Simulation summary

r2SCAN run on KAlSeCl₂ (Ima2) finished: D_calc = 2.39 g/cm3, E_coh = 3.63 eV/atom
r2SCAN run on LaCdIn (P6₃/mmc) finished: D_calc = 7.24 g/cm3, E_coh = 3.04 eV/atom, DOS at EF = 0.47 per eV per atom
r2SCAN run on ZrSe (P6₃/mmc), NSP calculation finished: D_calc = 6.94 g/cm3, E_coh = 5.41 eV/atom, DOS at EF = 0.30 per eV per atom
r²SCAN+U run on CoPO4 (Pnma) finished: D_calc = 3.82 g/cm3, decomposition energy ΔEd (compound minus competing phases) = 53 meV per atom